First-principles data

| crystal | space group | system | theory | result |
|---|---|---|---|---|
| K2Pd3Se4 | Fmmm | no spin | r2SCAN+rVV10 | mass density 5.27 g/cm3; E_coh per atom 3.66 eV/atom |
| KLiMn2O4 | C2/m | - | r2SCAN+U+rVV10 | mass density 3.97 g/cm3 |